r²SCAN+rVV10 run on porous organosilicate glass (SiCOH) with two methyl groups to three Si (modelled as Si27C18O45H54), reaction Si-CH3 + HBr → Si-Br + CH4 of one molecule with one Si-CH3 bond, at one 1.84 Å bond picked for a low transition state, with the attacked Si bonded to 3 O and 1 C, and the leaving C to 3 H and 1 Si at angles of 111°, 111° and 111° to the bond, in the product (remark: the glass is a bond-switching model) finished: interatomic distance from the attacked Si center to the Br of the reacting molecule = 2.22 angstrom